DFT results

At the HSE06 on r²SCAN geometries level, an O atom (bonded to 2 Ga and 1 Zn; 3.93 Å from the defect) at interstitial H (charge -1; as a hydroxyl; nearest metals Zn at 2.4 Å, Ga at 2.4 Å, Ga at 2.4 Å, Zn at 2.5 Å and Ga at 2.6 Å) in amorphous ternary oxide containing gallium and zinc in a mole ratio of 2 to 1 (remark: such values missed their lab check; a learned potential made the glass; metals trap two of the electrons; includes a lasting rearrangement of the glass) shows a ¹⁷O quadrupolar coupling constant C_Q of -5.45 MHz.

At the r2SCAN level, a Cd_{Hf} center in ordered Hf0.5Zr0.5O2 (space group #4) (an ordered alloy) shows a number of unpaired spins in charge state 0 of 0.0, a number of unpaired spins in charge state -1 of 1, a number of unpaired spins in charge state -2 of 0.0 and a Cd site-projected magnetic moment inside the PAW augmentation sphere, defect charge -1 of 0.07 μB.

According to PBEsol on HSE06 geometries, a Hg_{Ga} center in wurtzite GaN (charge 0, spin 1/2, about Cs symmetry, nucleus: Ga with 4 N at 1.93 to 1.94 Å, 1.94 Å from the atom with the most spin, mean of 2 alike) has a ⁶⁹Ga quadrupolar coupling constant CQ of 8.46 MHz and a site spin magnetisation (Voronoi-cell integration) of 0.000 electrons.

At the rev-vdW-DF2 level, Zn(C2H5)Cl* dissociation into ZnCl* and C2H5* on Ir(111) (remark: this method missed its lab check; a bond is so stretched that an adsorbate may be little more than its pieces) shows an activation energy from the adsorbed reactant of 0.33 eV.

According to optB86b-vdW on r²SCAN geometries, Rh impurity in ZrB2 (space group #191) (rich limits set by the pure elements or spontaneous vacancies, ignoring other compounds) (remark: not checked against measurements; may not be converged with the cell's size; this route is in doubt) has a Q_int (equilibrium, Zr-rich, from the most stable site) of 7.64 eV and a Q_int (equilibrium, B-rich, from the most stable site) of 8.73 eV.

According to HSE06, Nb on Mg's site in MgZn3Se4 (space group P-43m) (an ordered alloy) (remark: less sure for a partly filled d or f shell; a charge may not be stable; the host's gap may be too narrow) has an ε(+2/+3) − Ev of 0.16 eV and an Ec − ε(+2/+3) of 2.48 eV.

According to RPBE, one Ir adatom on strained Ag(111) (εxx = εyy = +3%) (remark: not checked against measurements; the search for paths was incomplete; a saddle lies slightly off the traced path; functionals disagree on its spin) has a minimum activation energy for surface diffusion by hopping of 0.079 eV and an Ea (exchange mechanism, adatom with surface atom) of 0.153 eV.

At the BEEF-vdW on rescaled rev-vdW-DF2 geometries level, the Al-terminated NiAl(100) surface covered by a layer of F atoms (10.6 F atoms/nm²) (remark: the same calculation in rev-vdW-DF2 missed its lab check on pure metals; the clean slab may be magnetic; metastable, as a structure with a displaced host atom lies lower) shows an integral adsorption energy per F atom relative to gaseous HF − ½ H2, negative if exothermic of -2.01 eV.